Simulation summary

Within scalar-relativistic ωB97M-V, a two-atom system of uncharged Ne and Nb in free space (lowest electronic state found, relative to the separate atoms) (remark: not checked against measurements) is found to have an interatomic potential at 1.1 Å of 44.35 eV, an interatomic potential at 1.2 Å of 29.76 eV, an interatomic potential at 1.3 Å of 19.83 eV, an interatomic potential at 1.4 Å of 12.90 eV, an interatomic potential at 1.5 Å of 8.387 eV and an interatomic potential at 1.6 Å of 5.497 eV. Within DD-PBE0, O-site N in amorphous In-Zn mixed oxide ([In]:[Zn] = 2:1) (at an O site originally bonded to In at 2.04 Å, In at 2.05 Å, In at 2.11 Å) (remark: a learned potential made the glass; not checked against measurements, and a related check on crystals missed; one site in one model) is found to have an O vacancy filling energy relative to ½N2 (q = 0 empty, q = -1 filled, E_F at the CBM, negative if exothermic) of 1.27 eV and an O vacancy filling energy relative to ½N2 (q = +2 empty, q = -1 filled, E_F at the CBM, negative if exothermic) of 0.88 eV. the gas-phase ion-pair formation e⁻ + Ir(thd) → Ir⁻ + thd⁺ (rearranged) + e⁻ (thd: 2,2,6,6-tetramethyl-3,5-heptanedionato) was studied in PBE0-D3(BJ)//ωB97X-D3(BJ) (remark: not checked against measurements), where its thermochemical threshold at 0 K equals 7.94 eV. the gas-phase protolysis NbF5 + (CH3)3CNH2 → Nb((CH3)3CNH)F4 + HF was studied in transition-state theory with Eckart tunneling on PBE0-D3(BJ)//ωB97X-D3(BJ) (remark: the same calculation in ωB97M-V missed its lab check on rates; the pair may be trapped as a complex), where its log10 of the bimolecular rate constant in cm³/(molecule·s) at 100 °C (high-pressure limit) equals -19.9, its log10 of the bimolecular rate constant in cm³/(molecule·s) at 200 °C (high-pressure limit) equals -18.7, its log10 of the bimolecular rate constant in cm³/(molecule·s) at 300 °C (high-pressure limit) equals -17.9 and its log10 of the bimolecular rate constant in cm³/(molecule·s) at 400 °C (high-pressure limit) equals -17.3. The Ru_i defect in cubic CaF2 was studied in DFT (r2SCAN), where its Bader charge on Ru for defect charge state q = +4 equals 2.02 e, its Bader charge on Ru for defect charge state q = +3 equals 1.70 e, its Bader charge on Ru for defect charge state q = +2 equals 1.29 e, its Bader charge on Ru for defect charge state q = +1 equals 0.81 e, its Bader charge on Ru for defect charge state q = 0 equals 0.26 e and its Bader charge on Ru for defect charge state q = -2 equals -0.89 e. The reaction MoCl5 → MoCl4* + Cl* at a full inhibitor layer of HCOOH (bound by HCOOH → CHO2* + ½ H2; 7.2 per nm²) on clean (110) facet of Mo (1.54 nm² cell) was studied in optB88-vdW//r2SCAN+rVV10 (remark: not checked against measurements; the inhibitors move aside, over an unknown barrier), where its energy of the transition state with respect to the separated reactants equals 0.63 eV and its ΔE_rxn (separated reactants → adsorbed products) equals 0.61 eV. Within r2SCAN + T-matrix and Boltzmann transport, Ge on Ga's site in ZnInGaO4 [R3m] (ordered model, charge +1, no free-carrier scattering, 1e20 defects/cm³, averaged over directions) (remark: this method missed its lab check on dopants that give free carriers; the defect's scattering is probably a little low; the real, disordered material conducts heat much less well) is found to have a lattice contribution to the thermal conductivity at 200 K of 42.2 W/(m·K), a lattice contribution to the thermal conductivity at 400 K of 17.0 W/(m·K) and a lattice contribution to the thermal conductivity at 600 K of 10.7 W/(m·K). Within DFT (PBEsol), the Σ13(320) symmetric tilt grain boundary with a [001] tilt axis in bcc Nb (remark: not checked against measurements) is found to have an interfacial work of separation of 3.94 J m-2. LiCo6Ge6 [No. 191] (r2SCAN structure) was studied in r2SCAN + spin-orbit coupling + Boltzmann transport with a constant mean free path (remark: not checked against measurements), where its Δρ_⊥/ρ_0 (orbital, averaged over three axes, Bλ = 100 T·nm) equals 2.3 %, its Δρ_⊥/ρ_0 (orbital, averaged over three axes, Bλ = 1000 T·nm) equals 43 %, its longitudinal Lorentz-force magnetoresistance Δρ/ρ_0 (three-axis mean, B × mean free path = 100 T nm) equals 1.3 % and its longitudinal Lorentz-force magnetoresistance Δρ/ρ_0 (three-axis mean, B × mean free path = 1000 T nm) equals 26 %. 1,3-dimethylimidazol-2-ylidene adsorbed on hydroxylated anatase TiO2(001), with 4.7 terminal OH per nm² (coverage 0.78 per nm², intact) was studied in HSE06-D3//r2SCAN+rVV10 (remark: not checked against measurements; the real surface's reconstruction is left out; at best metastable, as a reacted form is lower in r2SCAN+rVV10), where its adsorption energy E_ads (negative = exothermic) equals -1.62 eV. Within PBE0-D3(BJ)//ωB97X-D3(BJ), the gas-phase dissociative electron attachment e⁻ + HfF(NMe2)3 → Hf(NMe2)3⁻ + F (remark: not checked against measurements) is found to have a thermochemical threshold at 0 K of 6.81 eV. Within ωB97M-V//ωB97X-D3(BJ), the gas-phase dissociation Mo(allyl)(CO)2⁺ → Mo(allyl)(CO)⁺ + CO (remark: not checked against measurements; far from the other functionals; a ground state's spin is unsure) is found to have a fragmentation energy at 0 K of 1.33 eV. Within r2SCAN-D4//PBE0-D3(BJ), the gas-phase reaction GaMe2(nPr) → GaHMe2 + propene (remark: not checked against measurements) is found to have an enthalpy of reaction at 298 K of 103.9 kJ/mol. The band of the bend of OH bonded to two Hf (the 2nd highest in wavenumber of 3 such; 4 modes per cell) at the reacting site before the step O-H* + HfCl4 → O-HfCl3* + HCl on OH-terminated monoclinic HfO2(001) (7.6 bridging OH nm⁻²) (1.1 nm² cell) was studied in DFT (PBEsol) (remark: not checked against measurements), where its IR band intensity per simulation cell (electric field along the surface normal) equals 5.3 km/mol. Within ωB97M-V//ωB97X-D3(BJ), the gas-phase dissociative electron attachment e⁻ + n-C3F7OCF=CF2 → CF3CF2CFOCFCF2 + F⁻ (parent molecule: perfluoro(propyl vinyl ether)) (remark: not checked against measurements) is found to have a thermochemical threshold at 0 K of 1.86 eV. Within HSE06 on r2SCAN geometries, an In atom (bonded to 6 O; 3.49 Å from the defect) at interstitial H (charge -1; as H on metal; nearest metals In at 1.8 Å, In at 1.9 Å, Ga at 2.8 Å, Ga at 3.2 Å and In at 3.5 Å) in amorphous indium-gallium oxide (3:1 In:Ga) (remark: such values missed their lab check, which had only other elements; a learned potential made the glass; usually not the lowest form at this charge; the sign means little, as η is near 1) is found to have a ¹¹⁵In quadrupolar coupling constant C_Q of -245 MHz. gaseous CoCp(C2H4)⁺ (quartet, cation of: (cyclopentadienyl)(ethylene)cobalt) was studied in ωB97X-D3(BJ), where its zero-point energy equals 3.761 eV. gaseous Te(vinyl)Cl (name: chloro(vinyl)tellurium) was studied in ωB97M-V//ωB97X-D3(BJ) (remark: not checked against measurements), where its vertical ionisation energy (VIE) equals 8.25 eV, its ionization energy (adiabatic) equals 8.20 eV, its vertical electron affinity EA_v equals 0.51 eV, its adiabatic electron affinity equals 1.63 eV and its E(neutral) − E(anion) at the anion's equilibrium geometry equals 2.71 eV. the gas-phase dissociative ionization e⁻ + 1,3-C4H6 → CH2CHCCH2 + H⁺ + 2 e⁻ (parent molecule: 1,3-butadiene) was studied in ωB97M-V//ωB97X-D3(BJ), where its thermochemical threshold at 0 K equals 17.65 eV. Within ωB97M-V//ωB97X-D3(BJ), gaseous InMeEt⁺ (cation of: ethyl(methyl)indium) is found to have a multiplicity of the most stable spin state of 1. An O atom (bonded to 1 In and 2 Ga at 1.84 to 2.08 Å) in amorphous indium-gallium oxide (1:1 In:Ga) (defect-free, quenched sample 1) was studied in DFT (r2SCAN) (remark: such values missed their lab check; a learned potential made the glass), where its C_Q(¹⁷O) equals 5.56 MHz and its asymmetry parameter of the nuclear quadrupole interaction equals 0.11. Within DFT (PBEsol), Ta_6 on tetragonal W2N (β-Mo2N type), clean (001) surface (remark: the surface is metastable, as it has a lower form; the same calculation in r2SCAN+rVV10 missed its lab check; reactions weren't searched for, so a lower one may exist) is found to have an energy of the surface-bond-breaking configuration relative to the lowest-energy intact configuration of -2.37 eV. the aqueous cleavage of the Si-H bond of Si(OSiH3)2(SiH3)-H (a cluster model of silicon's native oxide) by OH⁻ (3 further explicit waters, etchant at 1 mol/L, associative path) was studied in ωB97M-V/SMD//B3LYP-D4 (remark: this method missed its lab check), where its Gibbs free energy barrier at 25 °C (largest rise from the reactants or any preceding minimum) equals 37.0 kJ/mol, its common logarithm of the transition-state theory (TST) rate per bond per second in 1 molar etchant at 25 °C equals 6.3 and its decimal logarithm of the second-order Eyring rate coefficient per bond in dm³ mol⁻¹ s⁻¹ at 25 °C and infinite dilution equals 6.3. Within r2SCAN+rVV10, MeSO3H adsorbed on amorphous SiO2 with 4.1 OH per nm² (coverage 0.69 per nm², intact) (remark: distant slab atoms move, so it may depend on the cell's size; one small patch, and a learned potential made the glass; the surface is metastable, as it has a lower form) is found to have a shortest hydrogen bond (O-H···O), adsorbate H to acceptor of 1.73 Å, a maximum adsorption-induced S–O bond length change of -0.042 Å and a maximum adsorption-induced O–H bond length change of 0.031 Å.